[DFT (r2SCAN)] Si at the Σ11 (332)[1-10] symmetric tilt grain boundary in bcc W, 1.06 solute atoms per nm² (remark: this method missed its lab check): segregation energy from its most stable site in bulk W (negative if bound) (most stable site) = -1.36 eV